Calculated properties

| Compound | Space group | Method | Relaxed volume (MLIP only) [Å³/atom] | E_form (relaxed and evaluated with an ML potential) [eV per atom] | E_hull (ML potential only, no DFT relaxation) [meV per atom] |
|---|---|---|---|---|---|
| ordered Cs₀.₅Li₀.₅NbO₃ | No. 147 | a learned potential, which relaxed it where DFT didn't | 16.54 | -2.721 | 43 |